First-principles data

cubic MnFe3 in Pm-3n was studied in PBEsol (remark: doubtful: the cell and its end members may not have kept one structure), where its ΔE_mix vs. Pm-3n Mn and Pm-3n Fe equals -6.688 meV/atom. Within r2SCAN, rhombohedral Mn3Fe5 in R32 (remark: doubtful: two programs disagree under PBEsol) is found to have a ΔE_mix vs. Pm-3n Mn and Pm-3n Fe of 2.801 meV/atom.